Calculated properties

crystal, case, theory, remark, Bader charge of Rh (ground state) [e], "Bader charge of Rh (with the core hole, counting its charge) [e]"
bare Rh(111), "surface Rh atom (bonded to H and 9 Rh, and to Al of the adsorbate; 0.1 Å above the adsorbate-free surface's top heavy atom) beside reacted AlHMe2 (split into C2H6Al (on Rh) and H (on Rh)), coverage 1.01 per nm²", r2SCAN on r2SCAN+rVV10 geometries, other products may be lower, -0.41, -0.44